Q: What does GGA-PBEsol give for La2AuAl6Ge4 in R-3m?
A: The calculated bandgap energy is 0.00 eV.